Simulation summary

At the r2SCAN level, the Fe-Ni compound Fe₃Ni₄ in Immm, no. 71 shows a states at the Fermi level per eV per atom of its element (Fe 3d) of 0.72 and a states at the Fermi level per eV per atom of its element (Ni 3d) of 0.54.
At the r2SCAN level, the Ca-Au-Zn compound Ca₃Au₂Zn in Pnma, no. 62 shows a states at the Fermi level per eV per atom of its element (Ca 3d) of 0.52, a states at the Fermi level per eV per atom of its element (Au 5d) of 0.047 and a states at the Fermi level per eV per atom of its element (Zn 3d) of 0.006.